First-principles data

compound  method  remark  result
film of P63/mmc carbon(0001) on P-3c1 Mg4Ta2O9(0001)  r2SCAN+rVV10  this method failed a lab check: work of separation  work per unit area to separate the interface into two free surfaces 0.43 J/m²
ruthenium(0001)–K2NiF4-structured strontium orthotitanate (001) interface  r2SCAN+rVV10  the interface didn't stay intact  interfacial distance 2.44 Å
P42/mnm SnO2(100) on Cmcm Ta3N5(001)  r2SCAN+rVV10  -  work per unit area to separate the interface into two free surfaces 1.05 J/m²; shortest interfacial contact distance 2.06 Å; interfacial dipole shift 0.86 eV
palladium(111)–silica(100) (rutile type) interface  r2SCAN+rVV10  -  interfacial distance 2.59 Å
P-4m2 InGaAs2(112) [zincblende (110)] with a F-43m gallium antimonide (110) overlayer, fit 2  r2SCAN+rVV10 with dielectric-dependent hybrid r2SCAN band edges  not checked against measurements  valence band offset of GaSb with respect to InGaAs2 0.58 eV; conduction band offset of GaSb with respect to InGaAs2 0.56 eV
InAlP (68.75% In)/InAlAs (25% In), (001) orientation, at the in-plane lattice constant of GaAs  HSE06 + spin-orbit coupling  -  conduction band offset of In0.25Al0.75As with respect to In0.6875Al0.3125P -0.080 eV; valence band offset of In0.6875Al0.3125P with respect to In0.25Al0.75As -0.266 eV; calculated energy gap of In0.6875Al0.3125P 2.137 eV; calculated energy gap of In0.25Al0.75As 1.791 eV
rhenium(0001)–olivine-structured magnesium orthosilicate (100) interface  r2SCAN+rVV10  -  interfacial distance 2.28 Å
magnesium(0001)–antifluorite-structured sodium oxide (111) interface  r2SCAN+rVV10 with HSE06 band edges  -  n-SBH 2.47 eV